Calculated properties

| Compound | Space group | Case | measured | Functional | Remark | Result |
|---|---|---|---|---|---|---|
| C2As2Te | - | sheet | - | r²SCAN | - | theoretical energy band gap 0.00 eV |
| Ni2CoMn | Pmmm, #47 | (110) facet, t_film = 4.1 Å | - | GGA-PBE | - | largest atomic spin magnetic moment 3.632 μ_B |
| scheelite-type WBaO4 | - | - | - | HSE06@PBE | - | theoretical lowest direct bandgap 6.468 eV |
| GaAl3O6 | R-3 | Pb substituting for Ga, 1 in 4 | - | GGA-PBE | - | substitution energy E_sub 4.91 eV |
| hexagonal close-packed Ru | - | - | - | r²SCAN | - | average DOS within approximately ±0.2 eV of the Fermi level 0.753 states/eV per atom; ⟨v_F⟩ 7.172 10⁵ m/s |
| tetrataenite (FeNi) | - | - | Fe0.5Ni0.5 (alloy, Fm-3m): saturation moment per atom = 1.56 μB (single crystal, 300 K, disordered, volume magnetization) | WC | - | net magnetization 1.56 μB per atom |
| Si3C | P3m1, #156 | P incorporated on the C sublattice, with 11.1% phosphorus | - | GFN1-xTB (tight binding) | - | average DOS within approximately ±0.4 eV of the Fermi level 0.153 states/eV per atom |
| Ga2Hf | I4_1/amd, #141 | - | - | GGA-PBEsol | - | average DOS within approximately ±0.4 eV of the Fermi level 0.309 states/eV per atom |
| PtCoW2P2 | Pmn2_1, #31 | - | - | MACE-MPA-0 (machine-learned potential) | - | formation energy -0.24 eV atom⁻¹ |
| AlIn2N3 | Cmc2_1, #36 | (100) facet, t_film = 15.3 Å | - | GGA-PBEsol | - | E_vac − E_VBM 5.31 eV |
| cubic K2SiF6 | Fm-3m | (110) surface, 5.7 Å film | - | DFT-LDA | doubtful: it includes the strain energy of another functional's geometry | γ_surf 0.43 J m-2 |
| Pt2CoFe | P4mm, #99 | - | - | GGA-PBEsol | - | a-axis lattice constant 2.684 Å; c 7.281 Å; calculated density 15.99 g cm⁻³; average nearest-neighbour interatomic distance 2.542 Å; average bond length from Pt to its 12 closest atoms 2.710 Å |
| SnAu6Ge | Pmm2, #25 | Sb incorporated on the Sn sublattice, 1 in every 4 substituted | - | GGA-PBEsol | - | average DOS within approximately ±0.4 eV of the Fermi level 0.297 states/eV per atom |
| NaTl-type ZnLi | - | - | - | DFT-LDA | doubtful: it includes the strain energy of another functional's geometry | formation energy -0.23 eV atom⁻¹ |
| B2 AlFe | - | (110) facet, t_film = 8.1 Å | - | GGA-PBE | - | γ_surf 1.89 J m-2 |
| MgY2NiCu | Cmmm | - | - | r²SCAN | doubtful: it includes the strain energy of another functional's geometry | formation energy -0.30 eV atom⁻¹ |
| C11b MoGe2 | - | (101) facet, t_film = 15.5 Å | - | GGA-PBE | - | electron work function 4.78 eV |
| AlBa3As3 | Cmce, #64 | Sr incorporated on the Ba sublattice (7-fold site), 1 in every 12 substituted | - | PET-OMAD-S+D3(BJ) (machine-learned potential) | - | substitution energy E_sub 0.03 eV |
| Ta3Ge2Si4 | C2, #5 | (001) facet, t_film = 20.0 Å | - | PW91 | - | average DOS within approximately ±0.2 eV of the Fermi level 0.561 states/eV per atom |
| SnGeS2 | Cm, #8 | - | - | GGA-PBEsol | - | formation energy -0.35 eV atom⁻¹ |
| Sn2Au2ScLu | P-4m2, #115 | - | - | r²SCAN+rVV10 | - | highest phonon frequency at q = 0 for the cell used in the calculation 228.6 cm⁻¹; ΔH_mix relative to ScAuSn (F-43m) and LuAuSn (F-43m) 3.323 meV atom⁻¹ |
| WSiC2 | P3m1, #156 | - | - | GGA-PBEsol | - | a-axis lattice constant 3.083 Å; c 11.10 Å |
| Zn2BeS3 | P3m1, #156 | - | - | GGA-PBEsol | - | electron effective mass m* 0.22 mₑ |
| SnAu3Li2 | C2/m, #12 | (010) facet, t_film = 4.2 Å | - | SevenNet-0 (machine-learned potential) | - | γ_surf 0.51 J m-2 |